{"compound": "amorphous SiO2 with 4.1×10¹⁴ OH/cm²", "system": "reaction O-H* + Ru(EtCp)2 → O-Ru(EtCp)* + EtCpH (Ru(EtCp)2 = bis(ethylcyclopentadienyl)ruthenium) at a full inhibitor layer of tris(dimethylamino)(methyl)silane (bound by SiMe(NMe2)3 + H* → SiC5H15N2* + C2H7N; 1.4 per nm²), less one molecule per cell,, 1.45 nm² cell, gas at 10 Pa", "method": "transition-state theory on r2SCAN+rVV10", "remark": "not checked against measurements; one patch of a glass that a learned potential made; the slab has a lower form; with estimated vibrations", "Arrhenius E_a of the reaction from the adsorbed state at 250 °C [eV]": 1.97, "log10 of the pre-exponential factor for the reaction from the adsorbed state in s⁻¹ at 250 °C": 12.7, "log10 of the surface reaction rate constant relative to the adsorbed state, k in s⁻¹, T = 250 °C": -6.2, "log10 k_r (reverse reaction, k_r in s⁻¹) at 250 °C": 1.2, "Arrhenius desorption energy E_des of the gaseous product, T = 250 °C [eV]": 1.95, "log10 of the pre-exponential of the product desorption step in s⁻¹ at 250 °C": 16.1}